LDA run on wurtzite Al0.67Sc0.33N doped with Hf (12.5% of cation sites), charge-compensated by cation vacancies (4.17% of cation sites), stress-free, one quasi-random Al24Sc16Hf6N48 cell, single domain (remark: not checked against measurements) finished: piezoelectric coefficient e31 = -0.91 C/m², piezoelectric coefficient e15 = -0.10 C/m², e31,f piezoelectric coefficient of a substrate-clamped film = -5.33 C/m²
r2SCAN+rVV10 run on pristine W(110), reaction EtI → C2H5* + I* (EtI = iodoethane), 1.13 nm² cell finished: d_TS(C–I) of the bond cleaved in the reaction = 2.63 angstrom, lower limit on the imaginary-mode wavenumber at the TS = 185 cm⁻¹, zero-point energy correction to the transition-state energy relative to the separated reactants = -0.08 eV
r2SCAN run on O vacancy with added H near the interface of orthorhombic Hf0.5Zr0.5O2(100) on amorphous SiO2, 0.7 Å into the orthorhombic Hf0.5Zr0.5O2 from interface 1 (remark: one site in one model; the passivant doesn't stay bonded at the defect; includes a wider rearrangement of the stack; its depth differs with its charge; not checked against measurements) finished: binding energy (positive if bound) relative to a free H atom (Fermi level at the VBM of orthorhombic Hf0.5Zr0.5O2) = 5.43 eV, binding energy (positive if bound) relative to a free H atom (Fermi level at mid-gap of orthorhombic Hf0.5Zr0.5O2) = 3.20 eV
r2SCAN run on O-deficient, La-doped monoclinic Hf0.5Zr0.5O2 (P21/c), 18.8% of cation sites holding La and 4.69% of O sites empty for charge neutrality, stress-free, one quasi-random Hf13Zr13La6O61 cell (remark: the monoclinic phase is strongly distorted) finished: mean strain-clamped static permittivity, electronic plus ionic = 20.8, smallest principal component of the clamped static dielectric tensor = 17.8, intermediate principal static dielectric constant at constant strain = 21.1, largest principal static dielectric constant at fixed strain = 23.4
r2SCAN+rVV10 run on freestanding ZrO2 membrane with (101) faces and 6 cation layers, derived from the tetragonal P42/nmc polymorph, indexed on a 3.6 × 3.6 × 5.2 Å cell, bare, doped with 1 Al for Zr and 1 interstitial H per 45 Å² cell, dopants in the outermost cation layer (remark: not checked against measurements; the k-mesh can miss a band edge) finished: ionisation energy at the face closer to the dopants = 6.70 eV, ionization energy at the surface far from the dopants = 7.15 eV, χ (dopant-side surface) = 2.44 eV, electron affinity χ on the far side of the film = 2.89 eV, computed band gap (counting any surface states) = 4.26 eV
transition-state theory on RPBE with PBEsol's prefactor run on a single Rh adatom on Ru(10-10) (remark: the same calculation in r2SCAN+rVV10 missed its lab check on barriers; the slab's magnetism may be an artefact) finished: adatom hop rate per path along the second-easiest diffusion direction at 25 °C = 1.2e-07 s⁻¹, adatom hop rate per path along the second-easiest diffusion direction at 100 °C = 0.00086 s⁻¹, adatom hop rate per path along the second-easiest diffusion direction at 250 °C = 22 s⁻¹, adatom hop rate per path along the second-easiest diffusion direction at 400 °C = 6000 s⁻¹
r2SCAN+rVV10 run on w-Al0.75Sc0.25N with 4.17% of the anion sites occupied by C and 4.17% by O, stress-free, one quasi-random Al36Sc12C2N44O2 cell finished: c-axis longitudinal acoustic velocity with piezoelectric stiffening = 9.23 km/s
HSE06 on r2SCAN geometries run on a-InGaZnO (In:Ga:Zn = 1:1:2), O atom (bonded to 3 In and 1 Zn; 3.07 Å from the defect) at an O vacancy holding one H (charge +1; as H on metal; the missing O was bonded to 1 In and 2 Zn; nearest metals Zn at 1.8 Å, Zn at 1.9 Å, In at 2.8 Å, Zn at 2.8 Å and Zn at 3.3 Å) (remark: such values missed their lab check; a learned potential made the glass; the sign means little, as η is near 1) finished: ¹⁷O quadrupole coupling C_Q (eQV_zz/h) = -2.37 MHz
PBEsol on r2SCAN+rVV10 geometries run on free-standing (101) slab of polar orthorhombic (Pca21) Hf0.5Zr0.5O2 with 8 cation layers, polar axis c, Hf and Zr in alternate planes, with 2 H2O taken up on each face per 37 Å² cell (remark: not checked against measurements; it may have no barrier to the lower form; sensitive to the arrangement of H; only metastable) finished: vacuum level of the positively polarized surface relative to the negatively polarized surface = -2.76 eV
LAK on r2SCAN geometries run on amorphous oxide of In and Ga in the atomic ratio 1:2, O atom (bonded to 1 In and 2 Ga; to 2 In and 2 Ga without the defect; 2.54 Å from the defect) at an O vacancy (charge +2; the missing O was bonded to 4 Ga; nearest metals Ga at 2.1 Å, Ga at 2.1 Å, Ga at 2.1 Å, Ga at 2.2 Å and Ga at 3.3 Å) (remark: such values missed their lab check; a learned potential made the glass; the sign means little, as η is near 1) finished: ¹⁷O quadrupole coupling C_Q (eQV_zz/h) = -3.81 MHz
PBEsol run on P replacing Si at the (103)[010] STGB in C11b WSi2, one solute atom per 1.00 nm² (remark: not checked against measurements) finished: E_seg at the most stable segregation site, relative to a substitutional site in bulk WSi2 (negative if bound) = -0.16 eV
r2SCAN run on a-In2O3, O atom (bonded to 4 In; 3.62 Å from the defect) at interstitial H (charge -1; as a hydroxyl; nearest metals In at 2.7 Å, In at 2.9 Å, In at 2.9 Å, In at 3.0 Å and In at 3.2 Å) (remark: such values missed their lab check; a learned potential made the glass; the structure isn't a minimum in HSE06; it may ionize in a larger cell; metals trap two of the electrons, and in HSE06 such forms are almost never as stable as charge +1; includes a lasting rearrangement of the glass) finished: ¹⁷O quadrupole coupling C_Q (eQV_zz/h) = 2.02 MHz, asymmetry parameter of the nuclear quadrupole interaction = 0.46